Computed values

GGA-PBEsol gives orthorhombic VPSe (Immm, #71) (+2.25% biaxial strain parallel to (001), zero out-of-plane strain) a mean density of states in a window of roughly ±0.2 eV centred on EF of 0.836 states/eV per atom, a spin polarisation in the vicinity of the Fermi level of 19.98 %, a highest spin moment of any atom of 0.330 Bohr magnetons, a total energy per atom referenced to zero strain of 14.34 meV/atom and an average in-plane stress (tensile positive) of 6.507 GPa.

GGA-PBEsol gives Fe6GaTl (P4/mmm) a mean density of states in a window of roughly ±0.2 eV centred on EF of 0.451 states/eV per atom, a spin polarisation in the vicinity of the Fermi level of -41.04 %, a shear modulus (VRH average) of 71.19 GPa, a polycrystalline Young's modulus (Hill) of 188.7 GPa, an elastic modulus C11 of 233.0 GPa and an elastic modulus C12 of 152.1 GPa.